DFT results

When tetragonal Ba1 N4 Si2 Zn1 (I-4) is calculated with WC, the electron effective mass is 0.31 m_e.
When rhombohedral Ba1 F6 Ni1 (R-3) is calculated with RPA@r2SCAN (remark: doubtful: it includes the strain energy of another functional's geometry), the heat of formation is -2.53 eV per atom.